First-principles data

compound & symmetry & case & theory & remark & net spin moment [Bohr magnetons per atom] \\
\hline
SrCaRuCuO$_6$ & R3 & - & TM & doubtful: the cell isn't fully relaxed & 0.36 \\
(11-20)-oriented BaNi$_3$ surface & R-3m & 6.1 Å film & r²SCAN+rVV10 & - & 0.43 \\
Fe$_6$Co$_2$PdPtNi$_2$ & Cm & - & GGA-PBEsol & - & 1.71 \\
(11-20)-oriented Co$_5$Cu$_2$ surface & R-3m & 6.2 Å film & BEEF-vdW & - & 1.24 \\
AuFeF6 & P-1 & - & r²SCAN+rVV10 & - & 0.62 \\
FeZn2 & I41/amd & (001) surface, 21.8 Å film & GGA-PBEsol & - & 0.70 \\
Ti$_2$ZrMoSe$_8$ & C2/m & - & HSE & - & 0.18 \\
(11-20)-oriented NaGdSe$_2$ surface & R-3m & 4.1 Å film & r²SCAN & - & 1.75 \\
Pu2Pd2In & P4/mbm & - & PBEsol+SOC & not the ground state & 1.94 \\
CoCu$_5$Al$_4$ & C2/m & - & BEEF-vdW & - & 0.11 \\
(11-20)-oriented RhCo$_3$Pt surface & R3m & 6.5 Å film & r²SCAN & - & 1.47 \\
(100)-oriented GdOs$_2$Si$_2$ surface & I4/mmm & 4.1 Å film & GGA-PBEsol & - & 1.44 \\